Br/Si(100)-(2×1) (1 ML, one Br per dimer atom), surface Br atom (bonded to Al of the adsorbate; 2.8 Å above the adsorbate-free surface's top heavy atom) beside reacted AlMe2Cl (split into CH3AlBrCl (with Br from the slab, with no bond to the surface) and CH3 (on Si)), adsorption density 0.85 nm⁻² by r2SCAN+rVV10 (remark: other products may be lower) → distance from surface Br to the bonded Al atom of the adsorbate 2.26 Å